r2SCAN-D4//ωB97X-D3(BJ) predicts that the gas-phase protolysis HfH3Cl + H2 → HfH4 + HCl (remark: the same calculation in ωB97M-V missed its lab check on transition metals' reaction enthalpies) has a reaction enthalpy at 298 K of 221.9 kJ/mol. r2SCAN-D4//ωB97X-D3(BJ) predicts that the gas-phase ligand exchange Pt(CH3)2(cod) + SiCl4 → Pt(CH3)(cod)Cl + SiCl3CH3 (cod: 1,5-cyclooctadiene) (remark: not checked against measurements) has a reaction enthalpy at 298 K of -53.5 kJ/mol. ωB97M-V//ωB97X-D3(BJ) (ωB97X-V for some structures) gives the gas-phase oxidative addition Ru(cymene) + H2S → RuH(cymene)(SH) (cymene: p-cymene) (remark: this method missed its lab check on transition metals' reaction enthalpies) a reaction enthalpy at 298 K of -236.4 kJ/mol, a Gibbs energy of reaction at 100 °C and 1 bar of -171.2 kJ/mol, a Gibbs energy of reaction at 200 °C and 1 bar of -153.4 kJ/mol, a Gibbs energy of reaction at 300 °C and 1 bar of -135.7 kJ/mol and a Gibbs energy of reaction at 400 °C and 1 bar of -118.1 kJ/mol. CCSD(T)//ωB97X-D3(BJ) gives the gas-phase formation of ReHF5 and SiF(CH3)3 from ReF6 and SiH(CH3)3 via ligand exchange (remark: not checked against measurements; strong spin-orbit coupling is left out) a reaction enthalpy at 298 K of -81.0 kJ/mol. PW6B95-D3(BJ)//ωB97X-D3(BJ) predicts that the gas-phase protolysis Rh(C2H4)2(acac) + HBr → Rh(C2H4)2Br + Hacac (Hacac: acetylacetone (enol), acac: acetylacetonate) (remark: the same calculation in ωB97M-V missed its lab check on transition metals' reaction enthalpies) has a reaction enthalpy at 298 K of 32.8 kJ/mol. PBE0-D3(BJ)//ωB97X-D3(BJ) predicts that the gas-phase formation of TaH2(CH3)Cl2 and AlH2(CH3) from TaH(CH3)2Cl2 and AlH3 via ligand exchange (remark: not checked against measurements) has a reaction enthalpy at 298 K of 4.6 kJ/mol. PBE0-D3(BJ)//ωB97X-D3(BJ) predicts that the gas-phase ligand exchange TaBr5 + SiH(CH3)3 → TaHBr4 + SiBr(CH3)3 (remark: not checked against measurements) has a reaction enthalpy at 298 K of 2.6 kJ/mol. r2SCAN-D4//ωB97X-D3(BJ) predicts that AlF3 + PH3 → Al(PH2)F2 + HF (gas-phase protonolysis) has a reaction enthalpy at 298 K of 123.6 kJ/mol. ωB97M-V//ωB97X-D3(BJ) predicts that IrH2F4 + H2 → IrH3F3 + HF (gas-phase protonolysis) (remark: this method missed its lab check on transition metals' reaction enthalpies; a species has a lower, rearranged form; strong spin-orbit coupling is left out; a species is a high-lying quartet, not what would really form) has a reaction enthalpy at 298 K of 58.6 kJ/mol, a Gibbs energy of reaction at 100 °C and 1 bar of 46.9 kJ/mol, a Gibbs energy of reaction at 200 °C and 1 bar of 44.2 kJ/mol, a Gibbs energy of reaction at 300 °C and 1 bar of 41.8 kJ/mol and a Gibbs energy of reaction at 400 °C and 1 bar of 39.5 kJ/mol. PW6B95-D3(BJ)//ωB97X-D3(BJ) gives the gas-phase protolysis Ni(CH2CHCH2)Cp + H2O2 → Ni(OOH)Cp + CH3CHCH2 (remark: the same calculation in ωB97M-V missed its lab check on transition metals' reaction enthalpies) a reaction enthalpy at 298 K of -1.1 kJ/mol. CCSD(T)//ωB97X-D3(BJ) predicts that SiCl4 + CH3SH → SiCl3SCH3 + HCl (gas-phase protonolysis) has a reaction enthalpy at 298 K of 23.2 kJ/mol. ωB97M-V//ωB97X-D3(BJ) predicts that the gas-phase formation of RuClF4 and SiCl3F from RuF5 and SiCl4 via ligand exchange (remark: not checked against measurements) has a reaction enthalpy at 298 K of -111.4 kJ/mol, a Gibbs energy of reaction at 100 °C and 1 bar of -114.7 kJ/mol, a Gibbs energy of reaction at 200 °C and 1 bar of -115.7 kJ/mol, a Gibbs energy of reaction at 300 °C and 1 bar of -116.6 kJ/mol and a Gibbs energy of reaction at 400 °C and 1 bar of -117.5 kJ/mol.